crystal, space group, system, experimental value, theory, remark, result
orthorhombic W5GeSi2, "Ima2, No. 46", -, -, PET-MAD-S 1.6 (machine-learned potential), -, G_VRH 126.8 GPa; Hill Young's modulus EH 325.3 GPa; ν_VRH 0.283; polycrystalline longitudinal sound velocity 5.278 km s⁻¹; isotropic aggregate VS 2.905 km s⁻¹; θD from elastic constants 395.5 K
orthorhombic Cu7MnSb4, "Amm2, No. 38", +1% [001] uniaxial strain, -, PET-OMat-S (machine-learned potential), -, V/N 16.7 A^3/atom
tetragonal HfO2, "P42/nmc, No. 137", -, HfO2 (phase not stated): formation enthalpy -1145 kJ/mol (298 K), MS2, doubtful: it includes the strain energy of another functional's geometry, ΔHf -3.68 eV/atom
trigonal ordered ZrS1.6Se0.4, "P-3m1, No. 164", using the Sn5S8Se2 cell parameters, -, PBE+D3(BJ), -, mean NN distance 2.585 Å; mean bond length between the Zr site and its 6 nearest neighbours 2.594 Å
trigonal Ni9PtFeMn, "P3m1, No. 156", -, -, PET-OMat-S (machine-learned potential), -, V/N 11.5 A^3/atom
hexagonal ordered In0.5Ga0.5Te, "P-6m2, No. 187", -, -, optB88-vdW, -, V/N 34.0 A^3/atom
rhombohedral InAgSe2, "R-3m, No. 166", -, -, optB88-vdW, -, electronic density of states near the Fermi level (within about 0.2 eV) 0.381 states/eV per atom; mean carrier speed at the Fermi energy 4.178 10⁵ m/s
monoclinic Ga3ScO6, "Cm, No. 8", -, -, DFT-PBE, -, V/N 11.1 A^3/atom